DFT results

Q: What does DFT-r2SCAN give for AuPdNb₆ (space group No. 65)?
A: The V/N is 17.4 A^3/atom.

Q: What does r2SCAN+rVV10 give for K3Tb2ErS6 (space group C2/m)?
A: The V/N is 25.4 A^3/atom.

Q: What does DFT-r2SCAN give for Cu₅Si (pentacopper silicide) (space group No. 8)?
A: The V/N is 11.6 A^3/atom.

Q: What does DFT-r2SCAN give for Y3Mg2Pd3In (space group Amm2)?
A: The V/N is 21.7 A^3/atom.

Task: estimate the r2SCAN+rVV10 result for NpRb₂I₂Cl₄ (space group No. 12).
Answer: V/N 35.7 A^3/atom

Task: estimate the DFT-r2SCAN result for Ti₃CuS₆ (space group No. 148).
Answer: V/N 17.7 A^3/atom

Q: What does DFT-r2SCAN give for La3IrGa3Sn2 (space group P-62m)?
A: The V/N is 24.8 A^3/atom.

Task: estimate the DFT-r2SCAN result for Hf2GeAs (space group R-3m).
Answer: V/N 19.8 A^3/atom

Task: estimate the DFT-r2SCAN result for TiMo15 (space group Cmmm).
Answer: V/N 15.6 A^3/atom

Q: What does DFT-r2SCAN give for Cu₂PtRh (space group No. 166)?
A: The V/N is 13.2 A^3/atom.

Task: estimate the DFT-r2SCAN result for Ag₂CoLa₈ (space group No. 12).
Answer: V/N 30.6 A^3/atom

Q: What does DFT-r2SCAN give for Y6AgIn (space group I4/mmm)?
A: The V/N is 29.4 A^3/atom.

Q: What does r2SCAN+U give for V₃O₅F (space group No. 38)?
A: The V/N is 10.2 A^3/atom.

Q: What does DFT-r2SCAN give for AgSe (space group No. 2)?
A: The V/N is 23.3 A^3/atom.

Q: What does DFT-r2SCAN give for HfPu₂H₆ (space group No. 71)?
A: The V/N is 11.1 A^3/atom.

Task: estimate the DFT-r2SCAN result for Al₂RePa (space group No. 11).
Answer: V/N 18.7 A^3/atom

Q: What does DFT-r2SCAN give for YPdGe2 (space group Immm)?
A: The V/N is 19.3 A^3/atom.

Task: estimate the DFT-r2SCAN result for LaCu2GaSi (space group I4mm).
Answer: V/N 17.7 A^3/atom

Q: What does r2SCAN+rVV10 give for Ag7SbTe6 (space group R3)?
A: The V/N is 26.1 A^3/atom.

Task: estimate the r2SCAN+rVV10 result for ScY₃Ca₄Te₈ (space group No. 166).
Answer: V/N 29.6 A^3/atom

Q: What does DFT-r2SCAN give for Sc₃YC₂Se₂ (space group No. 156)?
A: The V/N is 17.4 A^3/atom.

Q: What does r2SCAN+U give for Mn₂La₂O₇ (space group No. 227)?
A: The V/N is 12.4 A^3/atom.

Task: estimate the DFT-r2SCAN result for Re₂C (space group No. 194).
Answer: V/N 11.5 A^3/atom

Q: What does DFT-r2SCAN give for Ca4Ga3Ge (space group Pmm2)?
A: The V/N is 25.9 A^3/atom.

Task: estimate the DFT-r2SCAN result for RbIrCdH6 (space group P312).
Answer: V/N 14.2 A^3/atom

Task: estimate the DFT-r2SCAN result for GaPt₄Ni (space group No. 65).
Answer: V/N 14.3 A^3/atom

Q: What does DFT-r2SCAN give for Pd9PtAg2 (space group P4/mmm)?
A: The V/N is 15.3 A^3/atom.

Task: estimate the DFT-r2SCAN result for LaZr2Co2 (space group I4/mmm).
Answer: V/N 20.4 A^3/atom

Task: estimate the r2SCAN+rVV10 result for La4Ag3Sb8 (space group I-42m).
Answer: V/N 27.7 A^3/atom

Q: What does DFT-r2SCAN give for melilite-type ZnPb₂Si₂O₇?
A: The V/N is 14.2 A^3/atom.

Task: estimate the r2SCAN+rVV10 result for ScPbRbCl₆ (space group No. 163).
Answer: V/N 32.0 A^3/atom

Task: estimate the r2SCAN+rVV10 result for Mg(BC₄N₄)₂·2H₂O (space group No. 122).
Answer: V/N 13.7 A^3/atom